{"formula": "AbA BaB AbA BaB AbA-stacked 5-layer MoS2", "case": "site order: bottom to top, uppercase = anion", "xc": "r2SCAN+rVV10", "remark": "not checked against measurements", "VBM at Γ relative to the vacuum level above [eV]": -5.535, "share of the VBM partial charge density in layer 1 from the bottom [%]": 6, "share of the VBM partial charge density in layer 2 from the bottom [%]": 26, "share of the VBM partial charge density in layer 3 from the bottom [%]": 38, "share of the VBM partial charge density in layer 4 from the bottom [%]": 26, "share of the VBM partial charge density in layer 5 from the bottom [%]": 6}